DFT results

Calculations on the (112̄0) facet of ordered AlP₀.₅As₀.₅ (R3m, No. 160) (5.9 Å thick) with revPBE yield an E_vac − E_CBM of 5.03 eV.
With r²SCAN+rVV10, we obtain for the (001) facet of rock-salt AgCl (Fm3̄m, No. 225) (21.8 Å thick) an E_vac − E_CBM of 4.24 eV. As measured, AgCl (Fm-3m) has an electron affinity of 3 eV.